TASK predicts that a regular Si-Si bond with added OH near the interface of SiO2 on Si0.75Ge0.25(001) strained to Si (z = 1.6 Å into Si$_{0.75}$Ge$_{0.25}$, with z = 0 at interface 1) (remark: one site in one model; one charge is only metastable; a lower structure may be missing; its depth differs with its charge; the same calculation in HSE06 missed its lab check) has a transition level above valence band of Si0.75Ge0.25 (+1/0) of 1.14 eV.

HSE06 gives Au on Si's site near the interface of pseudomorphic Si0.75Ge0.25 on Si(001) (Si$_{0.75}$Ge$_{0.25}$ side of interface 1, depth 2.1 Å, 4 Si first neighbours) (remark: one site in one model) a transition level above valence band of Si0.75Ge0.25 (+1/0) of 0.09 eV, a transition level below conduction band of Si0.75Ge0.25 (+1/0) of 0.83 eV, a transition level above valence band of Si (+1/0) of 0.35 eV, a transition level below conduction band of Si (+1/0) of 0.78 eV, a transition level above valence band of Si0.75Ge0.25 (0/-1) of 0.36 eV and a transition level below conduction band of Si0.75Ge0.25 (0/-1) of 0.55 eV.